Calculated properties

Compound, Symmetry, Method, Remark, ΔE_mix vs. Cmc21 Na2SiO3 and Cmc21 Na2GeO3 [meV/atom]
Na4SiGeO6, Cm, PBEsol, doubtful: it includes the strain energy of another functional's geometry, 3.756